Ho5Tl2Ga (I4/mcm, tetragonal) by r2SCAN meta-GGA => ΔHf -0.52 eV/atom
CdSn2As2 (I4_1/amd, tetragonal) by r2SCAN+rVV10 => shear modulus 19 GPa, Young's modulus E 51 GPa
cubic double perovskite Ba2YNbO6 by HSE06 with spin-orbit coupling where it matters, over all directions => average electron effective mass 0.77 mₑ
γ-Ca2SiO4 (Pnma), (100) surface by r2SCAN meta-GGA => E_surf 1.08 J/m2
Ca5Ga6O14 (Cmc2_1, orthorhombic), F in an interstitial position by r2SCAN, against HSE06's band edges => acceptor transition level relative to the valence band maximum 2.03 eV, depth of the deepest CTL from the closest band edge 2.03 eV
Ga2SnO4(001) surface (Ama2, orthorhombic) by r2SCAN meta-GGA (remark: may be polar) => E_surf 1.05 J/m2
Hf2ZnAl3(11-20) surface (R-3m, rhombohedral) by r2SCAN meta-GGA => vacuum work function 4.28 eV
monoclinic MgWO4 by r2SCAN meta-GGA => clamped-ion permittivity ε∞ computed with the r2SCAN functional 4.12
TiTa8 (I4/mmm, tetragonal) by r2SCAN meta-GGA (remark: the magnetic order is undecided) => net magnetic moment μ 0.00 μ_B/atom
ordered Ba0.5Ca0.5O (R-3m, rhombohedral) by r2SCAN meta-GGA => ΔHf -2.89 eV/atom
Sc3SiSe2 (Immm, orthorhombic) by r2SCAN meta-GGA => cell volume per atom 20.5 A^3/atom
Ca2NiIrO6 (P2_1/c, monoclinic) by r2SCAN meta-GGA => shear modulus 70 GPa, Young's modulus E 182 GPa